DFT results

rev-vdW-DF2 predicts that P2S3 (diphosphorus trisulfide) in P2_1/c has a volume of 22 Å³/atom. PBEsol+D3(BJ) predicts that KNa2P in Pmmn (remark: doubtful: the gap is so narrow that the bands may be inverted) has an electron effective mass of 0.08 m_e. PBEsol+DMFT gives N(i)^{0} in CrWN2 in Cm (32-atom cell) a largest lasting moment of a d shell in the paramagnet of 2.044 μB and a largest instantaneous moment of a d shell of 2.592 μB. HSE06 gives LaNi3PtGa6 in Amm2 a density of states within about 0.4 eV of the Fermi level of 0.310 states/eV per atom and an energy of mixing from LaPt4Ga6 and LaNi4Ga6 in the P-6m2 structure of -3.246 meV/atom. r2SCAN predicts that the (0001) surface of C40 CrSi2 in P6222 (10.5 Å film) has a mean distance to the nearest neighbour of 2.396 Å, a distance between the film's outermost nuclei of 8.510 Å and a shortest distance between two atoms of 2.332 Å. r2SCAN+SOC gives Ca2NbPt3Ge4 in P-4m2 a density of states within about 0.4 eV of the Fermi level of 0.423 states/eV per atom. HSE06 gives the (010) surface plane of K2SrZn2S4 in C2/m (8.0 Å film) a surface energy of 0.6 J/m2. HSEsol gives an ultrathin sheet of HfZrNbS6 in P312 (1 layer) a calculated band gap of 0.0 eV.